Computed values

formula; system; functional; remark; 0 K thermochemical threshold energy [eV]
electron-impact dissociative attachment of GaOF gas forming GaF and O⁻; -; PBE0-D3(BJ)//ωB97X-D3(BJ); not checked against measurements; 1.33
the gas-phase dissociative electron attachment e⁻ + SiF3(OMe) → SiF3⁻ + OCH3; -; B2GP-PLYP-D3(BJ)//ωB97X-D3(BJ); not checked against measurements; 3.07
gas-phase dissociative electron attachment e⁻ + SiPhF3 → SiF3 + Ph⁻; -; PBE0-D3(BJ)//ωB97X-D3(BJ); not checked against measurements; 3.62
gas-phase dissociative electron attachment e⁻ + BMe2(OAc) → BMe(OAc) + CH3⁻; -; r2SCAN-D4//ωB97X-D3(BJ); not checked against measurements; 3.35
gas-phase reaction e + SnCl2I2 → SnClI2 + Cl⁺ + 2e; -; PBE0-D3(BJ)//ωB97X-D3(BJ); not checked against measurements; 16.34
dissociative attachment of a free electron to Si(GeH3)Cl3 (gas phase, products Si(GeH3)Cl2⁻ and Cl); -; PBE0-D3(BJ)//ωB97X-D3(BJ); not checked against measurements; 2.06
dissociative attachment of a free electron to CoBr(CO)3 (gas phase, products Co(CO)3⁻ and Br); -; ωB97M-V//ωB97X-D3(BJ); "not checked against measurements; far from the other functionals; the double hybrid and the other functionals disagree; a ground state's spin is unsure"; 1.77
the gas-phase dissociative electron attachment e⁻ + RuCl2(CO)3 → RuCl2(CO)2⁻ + CO; -; ωB97M-V//ωB97X-D3(BJ); not checked against measurements; -2.01
e + Zr(O)H → H + ZrO+ + 2e (dissociative ionization, gas phase); -; PBE0-D3(BJ)//ωB97X-D3(BJ); not checked against measurements; 9.47
gas-phase ion-pair formation e⁻ + SeMe(vinyl) → Se(vinyl)⁻ + CH3⁺ + e⁻; -; B2GP-PLYP-D3(BJ)//ωB97X-D3(BJ); not checked against measurements; 10.28
gas-phase dissociative electron attachment e⁻ + Nb(NtBu)(NEt2)3 → Nb(NtBu)(NEt2)2⁻ + NEt2; -; PBE0-D3(BJ)//ωB97X-D3(BJ); not checked against measurements; 3.14
reaction BCl3(PH3)(g) + e⁻ → BCl3⁻(g) + PH3(g); -; ωB97M-V//ωB97X-D3(BJ); not checked against measurements; -0.24
gas-phase ion-pair formation e⁻ + Ru(C6H6)(chd) → Ru(chd)⁻ + C6H6⁺ + e⁻; chd: 1,3-cyclohexadiene; ωB97M-V//ωB97X-D3(BJ); not checked against measurements; 11.83
gas-phase dissociative electron attachment e⁻ + AlMe2(NCO) → AlMe(NCO) + CH3⁻; -; CCSD(T)//ωB97X-D3(BJ); not checked against measurements; 3.53
dissociative electron ionisation of isolated GaBr3(CO) (products: GaBr3, CO⁺, 2 e⁻); -; PBE0-D3(BJ)//ωB97X-D3(BJ); not checked against measurements; 14.28
gas-phase ion-pair formation e⁻ + WO2(NEtMe)2 → WO2(NEtMe)⁻ + NEtMe⁺ (rearranged) + e⁻; -; B2GP-PLYP-D3(BJ)//ωB97X-D3(BJ); not checked against measurements; 7.50
gas-phase reaction e + AlCl2(NiPr2) → AlCl(NiPr2) + Cl⁺ + 2e; -; r2SCAN-D4//ωB97X-D3(BJ); not checked against measurements; 18.02
the gas-phase dissociative ionization e⁻ + GeMe(OMe)2 → GeMe(OMe)⁺ + OCH3 + 2 e⁻; -; ωB97M-V//ωB97X-D3(BJ); not checked against measurements; 10.28
the gas-phase dissociative ionization e⁻ + MoCl(NCMe) → Mo(NCMe)⁺ (rearranged) + Cl + 2 e⁻; NCMe: acetonitrile; r2SCAN-D4//ωB97X-D3(BJ); "not checked against measurements; a ground state's spin is unsure"; 10.32
SH⁻ + P(SH) fragmentation channel in DEA to gaseous P(SH)2; -; B2GP-PLYP-D3(BJ)//ωB97X-D3(BJ); "not checked against measurements; a ground state's spin is unsure"; 0.52
gas-phase dissociative ionization e⁻ + AsH2(NHtBu) → AsH2 + NHtBu⁺ (rearranged) + 2 e⁻; -; r2SCAN-D4//ωB97X-D3(BJ); not checked against measurements; 7.32
the gas-phase dissociative ionization e⁻ + SnEt4 → SnEt3 + C2H5⁺ + 2 e⁻; -; PBE0-D3(BJ)//ωB97X-D3(BJ); not checked against measurements; 10.81
gas-phase ion-pair formation e⁻ + SiMe → Si⁺ + CH3⁻ + e⁻; -; PBE0-D3(BJ)//ωB97X-D3(BJ); not checked against measurements; 11.23
gas-phase dissociative ionization e⁻ + MoEt → Mo⁺ + C2H5 + 2 e⁻; -; ωB97M-V//ωB97X-D3(BJ); not checked against measurements; 8.74
gas-phase ion-pair formation e⁻ + AlCl3(NMe3) → AlCl3⁻ + NMe3⁺ + e⁻; -; r2SCAN-D4//ωB97X-D3(BJ); not checked against measurements; 7.84
electron-impact dissociative attachment of GeF4 gas forming GeF3 and F⁻; -; PBE0-D3(BJ)//ωB97X-D3(BJ); not checked against measurements; 1.86
gas-phase reaction e + WFCl5 → WFCl4 + Cl⁺ + 2e; -; r2SCAN-D4//ωB97X-D3(BJ); not checked against measurements; 15.60
gas-phase dissociative electron attachment e⁻ + MoCl3(OiPr) → MoCl2(OiPr)⁻ + Cl; -; PBE0-D3(BJ)//ωB97X-D3(BJ); not checked against measurements; 1.81
ionizing collision of an electron with a free AuCl molecule yielding Au + Cl⁺ + 2e; -; ωB97M-V//ωB97X-D3(BJ); not checked against measurements; 15.95
electron-impact dissociative attachment of TiI4 gas forming TiI3 and I⁻; -; CCSD(T)//ωB97X-D3(BJ); "not checked against measurements; some of this molecule's thresholds have a large triples correction"; -0.32
gas-phase dissociative ionization e⁻ + BMe → B + CH3⁺ + 2 e⁻; -; r2SCAN-D4//ωB97X-D3(BJ); not checked against measurements; 13.88
gas-phase dissociative electron attachment e⁻ + MoMeF5 → MoMeF4 + F⁻; -; r2SCAN-D4//ωB97X-D3(BJ); not checked against measurements; 0.35